Calculated properties

crystal & space group & case & theory & result \\
\hline
the transition state of the gas-phase protolysis TaCl5 + CH3C(O)OH → Ta(CH3C(O)O)Cl4 + HCl & - & singlet path & ωB97X-D3(BJ) & H-Cl distance (forming bond) 1.29 Å; MBO(H···Cl) for the bond being formed 0.94 \\
ZrHfO$_{4}$ & Pc & complex of an aluminum-on-zirconium substitution and a nitrogen-on-oxygen substitution, polar orthorhombic phase, Hf and Zr in alternate (001) planes, charge -1, spin 1/2, on the O site with 1 Hf and 2 Zr at a mean 2.11 Å, about C1 symmetry, nucleus: Zr with 6 O at 2.02 to 2.35 Å and 1 N at 2.25 Å, 2.25 Å from the atom with the most spin & DD-PBE0 on HSE06 geometries & ⁹¹Zr quadrupole coupling constant C$_{Q}$ 26.0 MHz; N↑ − N↓ in the atom's Voronoi cell -0.008 electrons \\